First-principles data

Calculations on SiC [P4<sub>2</sub>/mnm] (uniaxial strain ε = -2% along [100]) with DFT (r2SCAN) yield a c-axis length of 3.082 Å, a ρ of 3.135 g/cc, an average nearest-neighbor distance of 1.854 Å, a min. C–1NN distance of 1.854 Å, a maximum first-shell bond length around carbon of 1.902 Å and an average strain perpendicular to the loading direction of 0.403 %. In experiments on unstrained SiC (α, P63mc), the density is 3.2 g/cm³ (ceramic, sintered).